Calculated properties

When V(Ga)⁰ in RuNiGaAl intermetallic in Pmmm (32-atom simulation cell, with respect to the elemental phases) is calculated with PET-OMat-S (machine-learned potential), the formation enthalpy is 2.01 eV. We ran DFT-r2SCAN on a (100)-oriented CoCu₂Sr₂O₂S₂ surface in I4/mmm (5.7 Å thick) and found that its WF is 3.78 eV. We ran DFT-PBEsol on the (110) facet of HfVAu₄ intermetallic in P4/mmm (9.8 Å thick) and found that its magnetization M is 0.27 μB per atom. When MnFe₅ intermetallic in P6/mmm is calculated with PBEsol+SOC, the mean density of states in a window of roughly ±0.4 eV centred on E_F is 1.506 states/eV per atom. When a (001)-oriented SiGe surface in C2/m (20.1 Å layer with hydrogen surface passivation) is calculated with DFT-PBEsol (remark: doubtful: the cell's symmetry or starting geometry may have kept it from a lower structure), the slab thickness between the outermost non-H nuclei is 18.70 Å. We ran DFT-PBEsol on V(Se)⁰ (next to 3 In and 1 Sn) in MgSnIn₄Se₈ (magnesium tin indium selenide) in R3m (28-atom simulation cell, with respect to the elemental phases) and found that its formation enthalpy is 0.84 eV. When a (010)-oriented In₃AsS₃ surface in Cm (6.1 Å thick) is calculated with rMS-RPBEl (remark: doubtful: it includes the strain energy of another functional's geometry), the surface energy per unit area is 0.31 J/m². We ran GAM on PdIn intermetallic in C2/m and found that its mean density of states in a window of roughly ±0.4 eV centred on E_F is 0.377 states/eV per atom. When the (110) surface of Sc2RuNi in P4/mmm (9.0 Å film) is calculated with DFT (LDA) (remark: doubtful: it includes the strain energy of another functional's geometry), the surface energy per unit area is 2.17 J/m². We ran PBEsol+D3(BJ) on the (100) facet of SrTe₃ (strontium telluride) in P-42₁m (7.8 Å thick) and found that its surface energy per unit area is 0.58 J/m². We ran r2SCAN+SOC on the (11-20) facet of NbAu₂ intermetallic in P6/mmm (11.6 Å thick) and found that its mean density of states in a window of roughly ±0.2 eV centred on E_F is 0.837 states/eV per atom. When a (010)-oriented LuH₂O₂Cl surface in P2₁/m (6.9 Å thick) is calculated with DFT-PBEsol, the surface energy per unit area is 0.56 J/m². We ran MVS on the (110) surface of Co2ZnAl3 in P4/mmm (8.1 Å film) and found that its WF is 4.53 eV. We ran rev-vdW-DF2 on the (11-20) surface of TaMoN in R3m (7.4 Å film) and found that its computed band gap E_g is 0.00 eV. We ran rMS-RPBEl on Ta₃VPd₄ intermetallic in I4mm (remark: doubtful: it includes the strain energy of another functional's geometry) and found that its ΔH_mix relative to TaPd (P4/nmm) and VPd (P4/nmm) is 15.63 meV per atom. We ran DFT-HSE06 on Si substituting for Al in TiRhCuAl in F-43m (1 in 8) (remark: doubtful: it includes the strain energy of another functional's geometry) and found that its energy of substitution is 0.13 eV. When Bi substituting for Ge (site 3 of 4) in W5Ge4Si6 in I4mm (25% Bi) is calculated with DFT-PBEsol, the mean density of states in a window of roughly ±0.4 eV centred on E_F is 0.407 states/eV per atom. We ran DFT-r2SCAN on Nb₁₀CuRh intermetallic in C2/m and found that its density ρ is 8.855 g cm⁻³, its avg. NN distance r_NN is 2.764 Å, its unit-cell parameter a is 9.142 Å, its unit-cell parameter b is 6.629 Å, its lattice parameter c is 7.157 Å and its lattice parameter β (conventional cell) is 108.7 °. When TcP₃ (technetium phosphide) in Pnma is calculated with HISS, the computed band gap E_g is 1.07 eV. We ran AM05 on Fe₂Ti₅Zr₆HfSe₄ in Cm (remark: doubtful: it includes the strain energy of another functional's geometry) and found that its formation energy per atom is -0.68 eV atom⁻¹. When a two-dimensional (2D) nanosheet of ZrNbTe₄ (zirconium niobium telluride) in C2/m (number of layers: 2) is calculated with HSEsol, the mean density of states in a window of roughly ±0.2 eV centred on E_F is 0.453 states/eV per atom. We ran DFT-HSE06 on the (10-10) facet of HfZrSn intermetallic in P-62m (6.7 Å thick) and found that its computed band gap E_g is 0.00 eV. When HfRhPdSn intermetallic in F-43m is calculated with DFT-r2SCAN, the unit-cell parameter a is 6.508 Å, the density ρ is 12.20 g cm⁻³, the avg. NN distance r_NN is 2.818 Å and the shortest interatomic distance d_min is 2.818 Å. When Mo(Ag)⁰ in Mo₇Ag intermetallic in C2/m (supercell size: 32 atoms, chemical potential limit: Ag-rich) is calculated with PET-MAD-S 1.6 (machine-learned potential), the formation enthalpy is -2.17 eV. We ran PET-OMAD-S (machine-learned potential) on YScPd2 in Immm and found that its longitudinal sound velocity v_l (polycrystalline) is 4.223 km/s, its speed of sound (shear waves, polycrystal) is 1.840 km/s and its Debye temperature derived from elastic moduli is 231.3 K. When In(Al) in AlCr₄B₆ MAB phase (1/4 substitution) is calculated with DFT (LDA), the mean density of states in a window of roughly ±0.4 eV centred on E_F is 0.577 states/eV per atom. We ran rev-vdW-DF2 on silver metaborate (AgBO₂) in C2/c and found that its formation energy per atom is -1.59 eV atom⁻¹. When NbRh₂Al₃ intermetallic in P4/mmm is calculated with DFT-PBEsol, the wavenumber of the lowest-lying optical phonon at the Brillouin zone centre (negative if imaginary) is 115.3 cm⁻¹. When the (10-10) facet of La₆RhCo₂ intermetallic in P-31m (12.1 Å thick) is calculated with HSEsol, the WF is 2.77 eV. When Cd substituting for Al (12-fold site) in Fe5Al8 in I-43m (1 in 16) is calculated with HISS, the mean density of states in a window of roughly ±0.4 eV centred on E_F is 0.246 states/eV per atom, the spin polarization P close to the Fermi level is 3.01 %, the net spin magnetic moment per cell is 24.38 Bohr magnetons and the largest single-site spin moment (m_max) is 2.904 Bohr magnetons. We ran DFT-HSE06 on the (10-10) facet of SrCa₂O₃ (strontium calcium oxide) in P-3m1 (6.0 Å thick) and found that its ionization energy is 2.59 eV. When the (110) facet of ScZrZn₂ intermetallic in Fm-3m (7.0 Å thick) is calculated with DFT-PBEsol, the surface energy per unit area is 1.62 J/m².